- IrAlF6 [R-3], neutral F vacancy, 32-atom cell: r2SCAN total spin moment ms of the cell 1 μ_B, largest local magnetic moment (spin contribution) 0.540 μ_B
- AgAlS2 [P3m1], Cr substituting for Ag, 1 in 9: r2SCAN+rVV10 total spin moment ms of the cell 5 μ_B, largest local magnetic moment (spin contribution) 3.970 μ_B